* Y2Rh4Al3Ga (Amm2): LDA (remark: doubtful: it includes the strain energy of another functional's geometry) ΔH_mix relative to YRh2Ga2 (I4/mmm) and YRh2Al2 (I4/mmm) -5.701 meV per atom